compound; case; method; remark; cross section at the 1st of 3 maxima in the O K-edge NEXAFS spectrum [Mb]; O K-edge XANES peak height (absolute cross section, 2nd of 3 peaks) [Mb]; photoabsorption cross-section σ at the 3rd of 3 O K-edge peaks [Mb]
InGaZnO4 (amorphous, quench rate = 3 K/ps); "O atom (of a hydroxyl; neighbours In at 2.11 Å (which has 6 O), In at 2.14 Å (6 O); H at 0.980 Å; 0.98 Å from the defect) at interstitial H (charge +1; as a hydroxyl; nearest metals In at 2.6 Å, Zn at 2.6 Å, In at 2.6 Å, Ga at 2.7 Å and Zn at 2.9 Å), 1 eV broadening, energies calibrated against the measured ZnO peak"; r2SCAN with a full core hole; "not checked against measurements; a learned potential made the glass; includes a lasting rearrangement of the glass"; 0.92; 1.33; 0.35